DFT results

Calculations on the (0001) surface of HfTiB4 (P6/mmm) with r2SCAN yield a surface formation energy of 4.13 J/m2.
With r2SCAN+rVV10, we obtain for the orthorhombic Bi₂RhSr (112) surface (Cmcm) a surface formation energy of 0.66 J/m2.
With r2SCAN, we obtain for orthorhombic LiScSi₂ (Cmcm) a modulus of rigidity (G) of 40 GPa and a Young's modulus of 95 GPa.
With r2SCAN+DMFT at 600 K with a fixed double counting, we obtain for cubic B₆Fe₂₀Nb₃ (Fm3̄m) a visible light transmittance of a 10 nm metal film (DMFT) of 18 %, an E_g from paramagnetic DMFT optics of 0.0 eV, a conductivity spectral weight from 0 to 0.5 eV in DMFT, normalised to its band-theory value of 96 %, an absorption coefficient at a wavelength of 5000 nm from dynamical mean-field theory of 32.3 per μm, a reflectivity at 5000 nm (DMFT) of 86 % and a DMFT solar absorptance of a flat surface of 36.6 %.
Calculations on orthorhombic O₇SbSc₃ (Cmcm) with HSE06 yield an atomic volume of 11.4 Å^3/atom.
With r2SCAN+rVV10, we obtain for orthorhombic Bi₇La₃ (Cmmm) an E_form of -0.74 eV atom⁻¹.
With Boltzmann equation in r2SCAN, with Au's mass set to 40, we obtain for CaAu2O4 (I41/a) (temperature: 300, mass of: Au, mass: 40.0) an off-diagonal share of the phonon thermal conductivity at 300 K from r2SCAN Boltzmann transport with one atomic species assigned a different mass of 3.27 %, a r2SCAN BTE 4ph share of heat-carrying phonon scattering at T = 300 K with mass substitution on one element of 5.0 %, a phonon mean free path at 50% cumulative lattice thermal conductivity at 300 K (BTE, r2SCAN, one element's mass changed) of 45.0 nm, an a-axis lattice thermal conductivity κ_lat at 300 K with mass substitution on one element (r2SCAN, phonon BTE) of 12.50 W/m-K, a r2SCAN lattice thermal conductivity κ_lat in the b direction at 300 K from the Boltzmann transport equation with one element's mass altered of 12.50 W/m-K and a r²SCAN Boltzmann transport lattice thermal conductivity κ_lat along c at 300 K with an artificial mass for one element of 13.70 W/m-K.
With r2SCAN, we obtain for orthorhombic Ba₂CuS₃ (Cmcm) (remark: the magnetic order is undecided) a site magnetic moment (max.) of 0.23 Bohr magnetons, a magnetisation μ_0M of 0.00 T, an absolute value of the spin polarization at E_F of 0.00 % and an E(lowest non-FM order) − E(FM) of -2 meV per magnetic atom.